Computed values

Within r2SCAN, an H atom (of a hydroxyl; nearest O at 0.974 and 2.22 Å; its O has Ga at 1.87 Å (which has 4 O), Zn at 2.08 Å (4 O), Zn at 2.20 Å (4 O)) at interstitial H (charge +1; as a hydroxyl; nearest metals Zn at 2.5 Å, Ga at 2.5 Å, Zn at 2.6 Å, Zn at 2.9 Å and Zn at 3.1 Å) in amorphous Ga-Zn oxide (Ga:Zn = 1:2) (remark: such values missed their lab check, which had only other elements; a learned potential made the glass) is found to have a ²H quadrupole coupling C_Q (eQV_zz/h) of 0.275 MHz and an electric-field-gradient (EFG) asymmetry η of 0.01.
Within HSE06 on r2SCAN geometries, an H atom (neighbours In at 1.85 Å (which has 5 O), Ga at 1.86 Å (4 O); nearest O at 2.35 and 2.60 Å) at interstitial H (charge -1; as H on metal; nearest metals In at 1.9 Å, Ga at 1.9 Å, Zn at 2.6 Å, Ga at 2.8 Å and Zn at 3.1 Å) in amorphous indium gallium zinc oxide with an atomic ratio of In:Ga:Zn = 1:4:1 (remark: such values missed their lab check, which had only other elements; a learned potential made the glass; usually not the lowest form at this charge; includes a lasting rearrangement of the glass) is found to have a ²H quadrupole coupling C_Q (eQV_zz/h) of 0.062 MHz and an electric-field-gradient (EFG) asymmetry η of 0.14.